Ba2NbMoO6 (space group Fm-3m) (at 20 GPa) was studied in WC (remark: not the ground state), where its magnetic moment equals 0.00 μB per atom.